Computed values

We ran r2SCAN+rVV10 on a neutral P atom on Sb's site in clean (110)-oriented GaSb surface (1.58 nm² supercell) and found that its mean length of the P atom's bonds to the host (in the top atomic layer) is 2.36 Å, its mean length of the P atom's bonds to the host (in the second atomic layer) is 2.41 Å, its mean length of the P atom's bonds to the host (in the third atomic layer) is 2.43 Å, its mean length of the P atom's bonds to the host (in the fourth atomic layer) is 2.42 Å and its mean length of the P atom's bonds to the host (in the sixth atomic layer) is 2.42 Å.